DFT results

formula; symmetry; system; theory; remark; result
stack of bcc niobium (110) topped by hcp ruthenium (0001); -; listed bottom to top, common cell with 9:11 surface unit cells, peak strain 0.1%, successive crystals' close-packed directions rotated 5°; PBEsol; "the same calculation in r2SCAN missed its lab check; an idealized interface"; work of adhesion between bottom Nb and top Ru 5.08 J m-2
amorphous In-Ga-Zn oxide (In:Ga:Zn = 1:4:1); -; "Ga atom (bonded to 4 O; 2.77 Å from the defect) at interstitial H (charge +1; as a hydroxyl; nearest metals Ga at 2.4 Å, Ga at 2.6 Å, In at 2.6 Å, Ga at 2.8 Å and Ga at 2.9 Å)"; r2SCAN; "such values missed their lab check; a learned potential made the glass; includes a lasting rearrangement of the glass"; "⁷¹Ga quadrupole coupling constant (C_Q) -15.8 MHz; EFG asymmetry parameter η 0.60"
c-silicon; -; B_{i} diffusion, path: the lowest for long-range travel, charge -1; PBEsol; the same calculation in r2SCAN missed its lab check; "migration volume ΔVm = ∂Em/∂P 7.2 Å³; rate of change of the diffusion barrier with equibiaxial tensile strain in the (001) plane, lowest value over orientations -219 meV/%; highest slope of migration energy vs. tensile biaxial strain in the (001) plane among hop orientations 79 meV/%; smallest signed change in migration barrier per unit tensile strain over all orientations, uniaxial stress along [110] -105 meV/%; max. dE_m/dε over orientations (uniaxial stress ∥ [110], tensile ε > 0) 60 meV/%"
amorphous InGaZnO4 generated with a cooling rate of 270 K/ps; -; O atom (bonded to 1 Ga and 2 Zn at 1.82 to 1.93 Å), quenched structure 1, no defects; HSE06 on r2SCAN geometries; "such values missed their lab check; a learned potential made the glass"; ¹⁷O quadrupolar coupling constant C_Q 4.21 MHz
clean Ru(0001); -; "reaction Hf(NMe2)4 → Hf(NMe2)3* + NMe2* (Hf(NMe2)4 = tetrakis(dimethylamido)hafnium) at a full inhibitor layer of diethyl sulfide (bound by Et2S → C2H5S* + C2H5*; 2.5 per nm²), in-plane cell area 1.57 nm², pressure of the gas 10 Pa"; transition-state theory on r2SCAN+rVV10; "not checked against measurements; a product has no bond to the surface, and might desorb; an unconfirmed saddle; includes a rearrangement of the surface; the inhibitors move aside, over an unknown barrier; the product can fall back, so it assumes a further step that takes 1 s; with estimated vibrations"; "log10 of the net rate per site in s⁻¹ at 150 °C, for this reaction in the absence of competing ones -19.1; log10 of the net rate per site in s⁻¹ at 250 °C, for this reaction in the absence of competing ones -19.3; log10 of the net rate per site in s⁻¹ at 350 °C, for this reaction in the absence of competing ones -19.4"
Pca2₁ ZrO2 with 3.12% Al on cation sites and 1.56% F on anion sites; -; cell relaxed to zero stress, single Zr31AlO63F SQS, all units switched together through Pbcm, oxygen penetrating the cation planes; r2SCAN+rVV10; -; "volume per cation at the transition state 32.91 Å³; computed bandgap (at the transition state) 4.5 eV"
dissociative electron ionisation of an isolated GaH2Cl molecule into GaH2⁺, atomic chlorine and 2 outgoing electrons; -; -; CCSD(T)//ωB97X-D3(BJ); not checked against measurements; thermodynamic threshold energy at 0 K 11.56 eV
3C-SiC crystal (F-43m) with 1.8×10²¹ indium atoms per cubic centimeter incorporated on 3.7% of its carbon sites; -; regularly spaced neutral dopants, constrained to the pristine r2SCAN cell, no SO coupling; r2SCAN; not checked against measurements; "band velocity relative to the undoped band's (corrected for the array's band folding, valence band, at the level that one hole per dopant would reach) 0.72; spectral weight retained by the unfolded valence band at the level one hole per dopant would reach 68 %; share of the band on In (valence band, at the level that one hole per dopant would reach) 1.8 %; share of the band on the replaced atom before doping (valence band, at the level that one hole per dopant would reach) 2.7 %"
amorphous phase of In-Ga-Zn-O with 2:1:2 cation stoichiometry; -; "O atom (bonded to 3 Zn; 3.46 Å from the defect) at an O vacancy holding one H (charge +1; as H on metal; the missing O was bonded to 2 In and 2 Zn; nearest metals In at 2.1 Å, In at 2.3 Å, Zn at 2.5 Å, Zn at 3.1 Å and In at 3.7 Å)"; LAK on r2SCAN geometries; "such values missed their lab check; a learned potential made the glass"; ¹⁷O quadrupolar coupling constant C_Q 4.01 MHz
atomic Br adsorbed on Si-terminated hexagonal MoSi2(10-11); -; -; detailed balance with unit sticking on RPBE//rev-vdW-DF2; "the same calculation in rev-vdW-DF2 missed its lab check on binding energies; the surface itself rearranges"; "lg(k_des/s⁻¹) at T = 200 °C -12.2; lg(k_des/s⁻¹) at T = 300 °C -7.6; lg(k_des/s⁻¹) at T = 400 °C -4.3"
dissociation of gaseous Sn(SH)4⁻ into Sn(SH)3⁻ and SH; -; -; ωB97M-V//ωB97X-D3(BJ); not checked against measurements; dissociation energy at 0 K 1.26 eV
zinc-blende SiGe; F-43m, No. 216; Ge vacancy (V_{Ge}), an ordered alloy, charge -1, spin 1/2, about Cs symmetry, nucleus: Si with 4 Ge at 2.40 Å, 4.1 Å from the atom with the most spin, mean of 2 alike; DD-PBE0 on HSE06 geometries; "a lower, rearranged state exists; the state is in doubt; the ground state is unsure; the isotropic part lacks core polarization"; "²⁹Si isotropic hyperfine coupling constant -11.3 MHz; axial component b of the ²⁹Si hyperfine tensor (A∥ = a + 2b) -2.66 MHz"
Ge–F bond cleavage in Ge(OH)3-F by H2O in aqueous solution; -; associative route in pure H₂O, 3 explicit waters in addition to the reactants; PBE0-D3(BJ)/SMD//B3LYP-D4; this method missed its lab check; "Gibbs free energy of association of the separated reactants into the reactant complex at 25 °C 6.7 kJ/mol; first transition-state free energy referenced to the reactants at infinite separation (germanium–oxygen bond formation, 25 °C) 20.9 kJ/mol; G(first intermediate, adduct) − G(separated reactants) at 25 °C 3.1 kJ/mol; ΔG(separated reactants → adduct Int2) at 25 °C 14.2 kJ/mol; TS3 free energy vs. free reactants (Ge-F bond rupture, 25 °C) 36.9 kJ/mol; relative free energy of the product complex (PC) at 25 °C, with the sum of the isolated reactants set to zero 13.1 kJ/mol"
free-standing α-Ga2O3(01-12) slab (corundum, R-3c) with 10 cation layers; -; Miller indices referred to a 5.0 × 5.0 × 13.4 Å cell, clean surface; r2SCAN+rVV10; "the same calculation in HSE06 missed its lab check; the k-mesh can miss a band edge"; IE from the bulk valence band edge (two-face mean) 7.33 eV
dissociative electron ionisation of an isolated AsHBr molecule into AsBr⁺, atomic hydrogen and 2 outgoing electrons; -; -; r2SCAN-D4//ωB97X-D3(BJ); not checked against measurements; thermodynamic threshold energy at 0 K 11.56 eV
amorphous oxide of In and Ga in the atomic ratio 1:1; -; In atom (bonded to 7 O at 2.19 to 2.37 Å), quenched structure 4, no defects; r2SCAN with semicore states; "such values missed their lab check, which had only other elements; a learned potential made the glass"; QCC C_Q for In-115 115 MHz
OH-terminated amorphous Al2O3 (7.2 OH nm⁻²); -; reaction O-H* + GaCl3 → O-GaCl2* + HCl, in-plane cell area 1.11 nm², pressure of the gas 10 Pa; transition-state theory on rev-vdW-DF2//r2SCAN+rVV10; "this method missed its lab check on sticking probabilities; includes a surface proton's move; one patch of a glass that a learned potential made; other bonds change too; the saddle covers only part of the step; the slab has a lower form; with estimated vibrations"; "log10 of the net rate per site in s⁻¹ at 150 °C, for this reaction in the absence of competing ones -2.6; log10 of the net rate per site in s⁻¹ at 250 °C, for this reaction in the absence of competing ones 0.1; log10 of the net rate per site in s⁻¹ at 350 °C, for this reaction in the absence of competing ones 1.9; log10 of the net rate per site in s⁻¹ at 450 °C, for this reaction in the absence of competing ones 2.3"
gas-phase dissociative ionization e⁻ + nHexNH2 → NH2CH2CH2CH2CH2 + C2H5⁺ + 2 e⁻; -; parent molecule: hexylamine; PBE0-D3(BJ)//ωB97X-D3(BJ); -; thermodynamic threshold energy at 0 K 11.76 eV
clean Co(0001); -; "reaction MoO2Cl2 → MoO2Cl* + Cl* at a full inhibitor layer of acetylacetone (enol) (bound by Hacac → C5H7O2* + ½ H2; 2.7 per nm²), 1.47 nm² of surface per supercell"; rev-vdW-DF2//r2SCAN+rVV10; not checked against measurements; E(adsorbed products) − E(separated reactants) -0.46 eV
*C2H4 + *O → *CH2CH + *OH on Pt(111); -; -; harmonic transition-state theory on r2SCAN+rVV10//rev-vdW-DF2; the same calculation in rev-vdW-DF2 missed its lab check on barriers; "log10 k_fwd (s⁻¹ per site, unit coverages) at 200 °C -1.6; log10 k_fwd (s⁻¹ per site, unit coverages) at 300 °C 1.0; log10 k_fwd (s⁻¹ per site, unit coverages) at 400 °C 2.7; 300 °C reverse rate constant per site at unit coverages, log10(k/s⁻¹) 1.4"
reaction Al(CH3)2(Cp)* → Al(CH3)2* + (Cp)* on Al-terminated RuAl(100); -; -; r2SCAN+rVV10//rev-vdW-DF2; the same calculation in rev-vdW-DF2 missed its lab check; "energy barrier for the surface reaction from the adsorbed initial state 0.16 eV; transition-state energy relative to the gas-phase reactant -1.43 eV"
two-atom system of uncharged Cu and Re in free space; -; energetically lowest electronic state obtained; scalar-relativistic r2SCAN; -; "HOMO level at 0.8 Å separation -4.80 eV; HOMO level at 0.9 Å separation -4.64 eV; HOMO level at 1 Å separation -4.53 eV; HOMO level at 1.1 Å separation -4.33 eV; HOMO level at 1.2 Å separation -4.66 eV; HOMO level at 1.3 Å separation -4.62 eV"
clean Cu(111); -; "C atom (bonded to 3 H and C; one of 3 alike) of intact adsorbed tBuCOOH, adsorbed at a surface density of 1.14 × 10¹⁴ per cm²"; r2SCAN on r2SCAN+rVV10 geometries; -; "ground-state Bader charge of C -0.04 e; range of initial-state C 1s core-level shifts among like atoms (max − min) 0.23 eV"
(000-1) face of 4H-SiC terminated by hydrogen; -; neutral Ga atom on Si's site, simulation box cross-sectional area: 0.98 nm2; HSE06-D3(BJ)//r2SCAN+rVV10; "a state is metallic, and so sensitive to the k-mesh; its electronic state is in doubt; its k-points omit Γ, so the gap may be too wide"; "computed gap of the thin slab with its surface states (with Ga in the second atomic layer) 0.12 eV; highest occupied level of the slab (with Ga in the second atomic layer, relative to vacuum) -4.65 eV; lowest unoccupied level of the slab (with Ga in the second atomic layer, relative to vacuum) -4.54 eV; computed gap of the thin slab with its surface states (with Ga in the fourth atomic layer) 0.12 eV; highest occupied level of the slab (with Ga in the fourth atomic layer, relative to vacuum) -4.50 eV; lowest unoccupied level of the slab (with Ga in the fourth atomic layer, relative to vacuum) -4.38 eV"
gaseous W(PF3)3; -; name: tris(trifluorophosphine)tungsten; ωB97M-V//ωB97X-D3(BJ); -; "W 5d contribution to the hole orbital after ionisation without geometry relaxation 75 %; P 3p contribution to the hole orbital after ionisation without geometry relaxation 11 %; F 2p contribution to the hole orbital after ionisation without geometry relaxation 8 %; residual weight of the vertically ionized orbital after projecting out the occupied free-atom shells 4 %; √⟨r²⟩ of the orbital emptied upon vertical ionization 1.6 Å"
Sr3Hf2O7 member of the Ruddlesden-Popper homologous series; -; stress-free, space group Cmc21; r2SCAN+rVV10; not checked against measurements; "average Sr bond length 2.639 Å; shortest Sr bond length 2.430 Å; effective number of nearest neighbors around Sr 7; maximum Sr displacement from the ideal position 0.18 Å; average Hf bond length 2.075 Å; shortest Hf bond length 2.064 Å"
amorphous phase of In-Ga-Zn-O with 4:2:3 cation stoichiometry; -; O atom (neighbours Ga at 1.83 Å (which has 4 O), In at 2.11 Å (5 O), In at 2.14 Å (5 O)), quenched sample no. 2, free of defects, convolved with a 1 eV broadening function, energies calibrated on the observed peak of ZnO; LAK with a full core hole on r2SCAN geometries; "not checked against measurements; a learned potential made the glass"; "σ_peak (O K-edge absorption, 1st of 2 peaks) 0.86 Mb; O K-edge absorption cross section at the 2nd of 2 peaks 0.82 Mb"
gaseous tetrakis(tert-butoxo)tin (Sn(OtBu)4); -; "C atom (bonded to O and 3 C; one of 4 alike), free molecule"; PBEsol ΔSCF on r2SCAN+rVV10 geometries; -; "C 1s BE (vs. E_vac, one-point calibration to experiment) 291.81 eV; EB(C 1s) − EB(C 1s of C bonded to 4 H in gas-phase CH4) 0.97 eV"
the gas-phase abstraction NbCl5 + CH3 → NbCl4 + CH3Cl; -; -; PW6B95-D3(BJ)//ωB97X-D3(BJ); the same calculation in ωB97M-V missed its lab check on activation energies; activation enthalpy at 298 K relative to the separated reactants on the doublet surface 6.1 kJ/mol
process e⁻ + BCl2(AsH3) → BCl2⁻ + AsH3 (DEA, gas phase); -; -; CCSD(T)//ωB97X-D3(BJ); not checked against measurements; thermodynamic threshold energy at 0 K -1.07 eV
gaseous W(OMe)3; -; name: trimethoxotungsten; binary-encounter-Bethe (BEB) theory on Hartree-Fock orbitals with an ωB97M-V threshold; "not checked against measurements; Hartree-Fock's electronic state may differ from DFT's"; "total ionization cross section at an incident electron energy of 50 eV 16.8 Å²; total ionization cross section at an incident electron energy of 70 eV 18.1 Å²; total ionization cross section at an incident electron energy of 100 eV 17.9 Å²; total ionization cross section at an incident electron energy of 200 eV 14.7 Å²; total ionization cross section at an incident electron energy of 500 eV 8.84 Å²; total ionization cross section at an incident electron energy of 1000 eV 5.42 Å²"
polar orthorhombic (Pca21) ZrO2 with Yb on 12.5% of the cation sites and compensating vacancies on 3.12% of the O sites; -; stress-free, one Zr28Yb4O62 SQS, monodomain, 1 = long axis, 3 = polarization direction with fluorite as the nonpolar reference; r2SCAN; "not checked against measurements; functionals disagree widely"; piezoelectric strain coefficient d33,f of a laterally clamped film, along c -0.81 pm/V